crystal  symmetry  system  method  remark  result
clean amorphous HfO<sub>2</sub> surface  -  surface Hf atom (bonded to 5 O, and to O of the adsorbate; 1.9 Å below the adsorbate-free surface's top heavy atom) beside reacted MeOH (split into CH3O (on Hf) and H (on O)), coverage 0.84 per nm²  HSE06 ΔSCF on r2SCAN+rVV10 geometries  its lab check passed, but had no case like this; one small patch, and a learned potential made the glass; its calibration, in a metal, may not carry over; other products may be lower; less sure for a transition metal in a compound  Hf 4f7/2 BE (vs. E<sub>vac</sub> of the adsorbate-free surface, one-point calibration to experiment) 21.35 eV
an O vacancy near the interface of nitrided SiO2 on Si(110)  -  3.4 Å into the amorphous SiO2 from interface 1, at a site bonded to 2 Si  HSE06  one site in one model; one charge is only metastable; this method missed its lab check; includes rebonding  total mass-weighted displacement, +2/0 12.6 amu^½ Å
zinc-blende ZnS  -  (Ag<sub>Zn</sub> + V<sub>Zn</sub>) complex, in its lowest form at each charge  HSE06  not checked against measurements  formation energy change ΔE<sub>form</sub> at the VBM for defect charge -1 and a -1.5% hydrostatic change in cell volume 22 meV; formation energy change ΔE<sub>form</sub> at the VBM for defect charge -1 and a +1.5% hydrostatic change in cell volume -43 meV; formation energy relative to the unstrained crystal at +2% biaxial strain in the (001) plane, most stable orientation, defect charge -1, Fermi energy at the valence band edge -225 meV; ΔE<sub>form</sub> (-1% strain, uniaxial stress ∥ [110], q = -1, E<sub>F</sub> at VBM, most stable orientation) -112 meV; ΔE<sub>form</sub> (+1% strain, uniaxial stress ∥ [110], q = -1, E<sub>F</sub> at VBM, most stable orientation) -68 meV
amorphous SiO<sub>2</sub> surface model (OH coverage = 4.1 nm⁻²)  -  band of the O-H stretch of weakly hydrogen-bonded OH bonded to Hf and Si (one mode per cell) at the reacting site after the step O-H* + O-Hf(OH)3* → (O)2Hf(OH)2* + H2O (earlier: HfCl4 binds at O-H and loses Cl as HCl, then H2O replaces the grafted group's Cl with OH, releasing HCl (three times)), 1.5 nm² cell  PBEsol  such values missed their lab check in r2SCAN+rVV10; one small patch, and a learned potential made the glass; the product may have lower forms  harm. freq. 3552 cm⁻¹
amorphous In-Ga-Zn oxide (In:Ga:Zn = 1:4:1)  -  O atom (bonded to 2 In and 1 Ga; 3.11 Å from the defect) at an O vacancy (charge +2; the missing O was bonded to 2 Ga and 1 Zn; nearest metals Ga at 2.0 Å, Ga at 2.3 Å, Ga at 2.6 Å, Zn at 2.7 Å and In at 3.4 Å)  LAK on r2SCAN geometries  such values missed their lab check; a learned potential made the glass; includes a lasting rearrangement of the glass  C_Q (e²qQ/h) of ¹⁷O 5.96 MHz
the gas-phase dissociation SeCl(OtBu) → Se(OtBu) + Cl  -  -  B2GP-PLYP-D3(BJ)//ωB97X-D3(BJ)  not checked against measurements  bond dissociation energy at 0 K 2.56 eV
clean β-Ga<sub>2</sub>O<sub>3</sub> (010) surface  -  ordered monolayer of the sulfonic acid C10H5F17O3S (R-SO3H → RSO3* + H*, R = 1H,1H,2H,2H-perfluorodecyl, H* on a surface anion), 1.46 molecules per nm², 1 per cell  BEEF-vdW on rev-vdW-DF2 geometries  not checked against measurements; the uncoated surface has a lower, rebuilt form  grafting energy per molecule from the vapour onto the ungrafted surface (favourable when negative) -3.78 eV
Mg<sub>3</sub>CdTe<sub>4</sub>  P-43m  Au<sub>Cd</sub>, an ordered alloy, with chemical potentials relative to the elements of 0 eV for Au and 0 eV for Cd  r2SCAN+rVV10 with HSE06 band edges  an unsure finite-size correction; not checked against measurements  charge-state +3 formation energy (E<sub>F</sub> at the VB maximum) 2.62 eV